DFT results

At the r2SCAN level, Co on the Ni site at the (110) twin boundary in MnP-type NiSi (one solute atom per 0.68 nm²) (remark: not checked against measurements) shows an energy change on moving the solute from a substitutional site in bulk NiSi to the most stable segregation site of -0.01 eV.